gaseous MnI(CO), name: carbonyliodomanganese
functional: ωB97X-D3(BJ)
Mn–I separation: 2.510 Å
Mn–C separation: 1.934 Å
C–Mn–I angle: 180 deg